| Crystal | Symmetry | System | Method | Theoretical bandgap energy [eV] |
|---|---|---|---|---|
| Zr$_2$N$_2$O(1 0 1) surface | I4/mmm | 11.3-Å-thick slab | PBEsol | 1.96 |